Calculated properties

LDA gives a Co-for-Ni substitution in NiYP in P63/mmc, no. 194 (substituted fraction x = 1/12) (remark: doubtful: it includes the strain energy of another functional's geometry) a substitutional energy of 0.41 eV.
PET-OMat-S (machine-learned potential) gives a neutral C vacancy defect in Ti3SiCN in P-3m1, no. 164 (48-atom supercell, elemental reference states) a formation energy E_f of 2.36 eV.